First-principles data

- the reaction cyclo[C(CH2CH3)(O)CHCHCHCH]* + O* → cyclo[C(CH2CH3)(O)CCHCHCH]* + OH* on Ru(10-15): rev-vdW-DF2 C-H bond length in the transition state (breaking bond) 1.39 Å, hydrogen-oxygen distance in the activated complex (bond being formed) 1.33 Å, TS imaginary mode frequency with a frozen slab (absolute value) 1470 1/cm, net atomic Bader charges summed over the adsorbate in the transition state -1.63 e, ZPE correction to Ea,fwd -0.19 eV